Computed values

compound	space group	case	method	result
HfTiV<sub>2</sub>Si<sub>4</sub>	No. 6	+1.5% shear deformation between [100] and [010]	PBE	D(E) averaged from about 0.2 eV below to about 0.2 eV above E<sub>F</sub> 0.622 states/eV per atom
Nb<sub>2</sub>CO<sub>2</sub>	-	nanosheet	rSCAN	D(E) averaged from about 0.2 eV below to about 0.2 eV above E<sub>F</sub> 0.190 states/eV per atom
FeTaSe<sub>4</sub>	No. 187	-	PBE	D(E) averaged from about 0.2 eV below to about 0.2 eV above E<sub>F</sub> 0.676 states/eV per atom; spin polarisation in the vicinity of the Fermi level -12.68 %; maximum local spin moment 1.683 μ_B
InFeNP	No. 25	ε<sub>biax</sub> = +3% in the (001) plane, all other strains zero	r2SCAN	D(E) averaged from about 0.2 eV below to about 0.2 eV above E<sub>F</sub> 0.542 states/eV per atom; average Fermi velocity 3.696 10⁵ m/s